Computed values

amorphous In-Zn-O with In:Zn = 5:1, Zn atom (neighbours O at 1.97, 1.97 and 2.03 Å; H at 1.65 Å; nearest metal In at 2.93 Å; 1.65 Å from the defect) at interstitial H (charge -1; as H on metal; nearest metals Zn at 1.6 Å, In at 1.9 Å, In at 2.9 Å, Zn at 3.1 Å and In at 3.5 Å) / r2SCAN ΔSCF (remark: not checked against measurements; a learned potential made the glass; usually not the lowest form at this charge; without the cell's charged background, about 0.2 eV higher per unit of positive charge) / ΔE_B(Zn 2p) with respect to the pristine-film Zn average: 0.12 eV
OZn, zirconium substitutional on zinc (ZrZn), charge +2, atom: Zn with 4 O at 1.93 to 2.08 Å, 3.3 Å from the defect / r2SCAN ΔSCF (remark: such values missed their lab check, which had only other elements) / ΔBE(Zn 2p) vs. defect-free bulk: 1.04 eV / initial-state contribution to the Zn 2p core-level shift relative to the perfect crystal: 1.08 eV / final-state contribution to the Zn 2p core-level shift relative to the perfect crystal: -0.04 eV
amorphous mixed oxide of indium, gallium and zinc in the atomic proportions 3:1:2, Zn atom (neighbours O at 1.96, 1.96, 1.98 and 2.08 Å; nearest metal In at 2.88 Å; 2.36 Å from the defect) at interstitial H (charge +1; as a hydroxyl; nearest metals Zn at 2.3 Å, Zn at 2.4 Å, In at 2.6 Å, In at 2.6 Å and In at 2.8 Å) / LAK ΔSCF on r2SCAN geometries (remark: not checked against measurements; a learned potential made the glass; without the cell's charged background, about 0.2 eV higher per unit of positive charge) / ΔE_B(Zn 2p) with respect to the pristine-film Zn average: -0.22 eV
amorphous mixed oxide of indium, gallium and zinc in the atomic proportions 4:2:3, Zn atom (neighbours O at 1.93, 2.03, 2.31 and 2.31 Å; H at 1.61 Å; nearest metal In at 3.16 Å; 1.61 Å from the defect) at an O vacancy holding one H (charge -1; as H on metal; the missing O was bonded to 3 In and 1 Zn; nearest metals In at 1.9 Å, In at 2.2 Å, In at 2.2 Å, In at 2.4 Å and Zn at 2.9 Å) / LAK ΔSCF on r2SCAN geometries (remark: not checked against measurements; a learned potential made the glass; it may ionize in a larger cell; metals trap two of the electrons, and in HSE06 such forms are almost never as stable as charge +1; without the cell's charged background, about 0.2 eV higher per unit of positive charge) / ΔE_B(Zn 2p) with respect to the pristine-film Zn average: -0.32 eV